Calculated properties

ordered HgSe0.25Te0.75 in Cm, #8 was studied in r²SCAN, where its average bond length from Hg to its 4 closest atoms equals 2.810 Å. ordered Mg0.5Hg0.5I2 in P21/m, #11 was studied in PBE+D3(BJ), where its average bond length from Hg to its 4 closest atoms equals 2.842 Å.